Simulation summary

* amorphous SiO₂ with 4.1 F/nm², ligand transfer F* + Hacac → acac* + HF, which hands acac to a top Si atom (originally bonded to 3 O and 1 F), 1.45 nm² supercell: r²SCAN+rVV10 (remark: one patch of a glass that a learned potential made) Bader charge of the reacting Si atom at the transition state 3.36 e, Bader charge of the reacting F atom at the transition state -0.80 e, Bader charge of the reacting H atom at the transition state 0.70 e
* amorphous Si₃N₄ with 4.3×10¹⁴ cm⁻² NH₂ and 4.3×10¹⁴ cm⁻² NH, reaction C11H19O2* + H2 → Hthd + H* at a full inhibitor layer of 2,2,6,6-tetramethyl-3,5-heptanedione (enol) (bound by Hthd + NH2* → C11H19O2* + NH3; 1.7 per nm²), surface cell area 1.16 nm²: r²SCAN+rVV10 (remark: crowded by its periodic images; one patch of a glass that a learned potential made; the slab has a lower form) Bader charge of the reacting Si atom at the transition state 3.09 e